Computed values

rev-vdW-DF2 gives the elementary step Mo(C<sub>2</sub>H<sub>5</sub>)F<sub>3</sub>* + * → Mo(C<sub>2</sub>H<sub>5</sub>)F<sub>2</sub>* + F* on Mo(110) (remark: the saddle has no imaginary mode on a rigid slab) a d<sub>TS</sub>(Mo-F), breaking bond of 2.95 angstrom, a q<sub>Bader</sub>(ads) at the TS of -1.30 e and a ΔZPE‡ (forward) of -0.02 eV.

rev-vdW-DF2 predicts that MoF<sub>3</sub>* → MoF<sub>2</sub>* + F* on the Si-terminated tetragonal MoSi<sub>2</sub>(112) surface (remark: further bonds break past the saddle) has a d<sub>TS</sub>(Mo-F), breaking bond of 2.65 angstrom, a transition-state imaginary-mode wavenumber with immobile slab atoms, sign dropped of 133 1/cm, a q<sub>Bader</sub>(ads) at the TS of -1.31 e and a ΔZPE‡ (forward) of -0.02 eV.